{"compound": "interstitial Ga in amorphous Ir45Ta55", "system": "relaxed from the largest voids, mean over sites", "method": "PBEsol on r2SCAN geometries", "remark": "the same calculation in r2SCAN missed its lab check; a learned potential made the glass; single hops understate the barrier to diffusion", "barrier of the easiest single hop [eV]": 1.41}
{"compound": "diamond cubic Si", "space_group": "Fd-3m", "system": "interstitial Ti, charge 0, spin 1, about C3v symmetry, nucleus: Ti with 10 Si at 2.43 to 2.78 Å, part of the defect and with the most spin", "method": "HSE06 hybrid DFT", "remark": "not checked against measurements; the ground state is unsure", "quadrupole coupling eQVzz/h of ⁴⁷Ti [MHz]": -4.78, "field-gradient asymmetry η": 0.00}
{"compound": "amorphous Ga-Zn mixed oxide with a molar Ga-to-Zn ratio of 1:5", "system": "O atom (neighbours Zn at 1.96 Å (which has 4 O), Zn at 1.97 Å (3 O), Zn at 2.05 Å (4 O), Zn at 2.09 Å (4 O); 2.95 Å from the defect) at an O vacancy (charge 0; the missing O was bonded to 2 Ga and 1 Zn; nearest metals Ga at 1.6 Å, Ga at 1.8 Å, Zn at 2.5 Å, Zn at 3.0 Å and Zn at 3.4 Å)", "method": "HSE06 ΔSCF on r2SCAN geometries", "remark": "not checked against measurements; a learned potential made the glass", "core-level O 1s binding-energy shift (relative to its element's mean in the defect-free film) [eV]": 0.17}
{"compound": "4H-SiC", "space_group": "P63mc", "system": "interstitial Ir, 4H polytype, charge +2, spin 1/2, about Cs symmetry, nucleus: Ir with 6 C at 2.17 to 2.36 Å and 5 Si at 2.18 to 2.63 Å, part of the defect and with the most spin", "method": "r2SCAN on HSE06 geometries", "remark": "transition-metal guests' couplings missed their lab check; this charge is never the stable one; sensitive to the k-mesh; the orbital term is left out, and may be large; the isotropic part lacks core polarization; in a test radical the isotropic part was over 25% off the all-electron value", "axial ¹⁹³Ir hyperfine coupling b (A∥ = a + 2b) [MHz]": 13.0}